formula, case, method, Hirshfeld spin density on the nitrosyl group, Hirshfeld α−β population on the NMe3 ligand
gaseous Co(CO)(NO)(NMe3)⁻, "doublet, anion of: carbonyl(nitrosyl)(trimethylamine)cobalt", ωB97X-D3(BJ), 1.60, 0.06